{"formula": "Sc₆PdP₂S₃", "sg": "No. 12", "xc": "r2SCAN", "intraband plasma frequency [eV]": 2.68, "vF,rms [×10⁵ m/s]": 3.38, "ρ0λ product [×10⁻¹⁶ Ω m²]": 25.2, "minimum unscreened plasma frequency [eV]": 2.09, "largest principal value of ωp [eV]": 3.25, "ρλ product along the best axis [×10⁻¹⁶ Ω m²]": 19.2}